DFT results

formula; symmetry; method; result
Na4BeO3; Imm2; HSE06; formation energy per atom -1.5 eV per atom
BeW₃N₆; Pm, monoclinic; r2SCAN; "density 11.54 g/cc; atomisation energy per atom 6.22 eV per atom"
SbICl₂; P2₁/m, monoclinic; rev-vdW-DF2; atomic volume 32 Å³ per atom
Sr₄Fe₂O₆(CO₃); Fmm2, orthorhombic; r2SCAN+U; calculated VBM–CBM gap 2.8 eV
DyPt₂Ga; P6₃/mmc, hexagonal; PBE; "shear elastic modulus 43.5 GPa; Young's modulus (Y) 118 GPa"
CsMnO₂; I4₁/amd, tetragonal; r2SCAN+U; calculated VBM–CBM gap 0.0 eV
Mn₂TlSbTe; I4mm, tetragonal; a study of an altermagnet's splitting in HSE06 (with r2SCAN's k-mesh correction); mean altermagnetic spin-splitting energy calculated with the HSE06 hybrid functional 0.156 eV
PbPtCl₆; R3̄m, rhombohedral; DD-r2SCANH with spin-orbit coupling; DD-r2SCANH minimum direct gap minus fundamental gap 0.18 eV
FeBe3; Pm-3m; r2SCAN, harmonic; "r2SCAN wavenumber of the lowest Γ-point optical phonon (negative when imaginary) 445 1/cm; r2SCAN maximum zone-center phonon frequency without the nonanalytic correction 600 1/cm; r2SCAN frequency of the softest cell-doubling mode (imaginary shown as negative) 220 1/cm; max. imag. phonon freq. (r2SCAN, listed as negative, 0 if none) 0 1/cm; highest frequency in the r²SCAN phonon dispersion 630 1/cm; average phonon frequency (r2SCAN) 440 1/cm"
NaMn₂O₄; P4₁22, tetragonal; r2SCAN; atomic volume 11 Å³ per atom
Cr2Be3Si; P63/mmc; r2SCAN; bulk modulus K 112 GPa
MgBe₂O₃; Cmc2₁, orthorhombic; r2SCAN; atomic volume 8 Å³ per atom
TlCoO₂; I4̄2d, tetragonal; r2SCAN+rVV10; formation energy per atom -1.0 eV per atom
HfZr₂Se₄S₂; P3m1, trigonal; HSE06; calculated minimum direct energy gap 1.65 eV
BaP₂N₄; P3̄1m, trigonal; an estimate of Eu²⁺'s light (r2SCAN+U ΔSCF and a learned potential's force constants); "estimated energy difference between the Eu(II) absorption and emission maxima 0.21 eV; estimated FWHM of the Eu²⁺ emission band at 300 K 190 meV"
LuFeO₂(OH)₂; Cc, monoclinic; r2SCAN+U; density 6.40 g/cc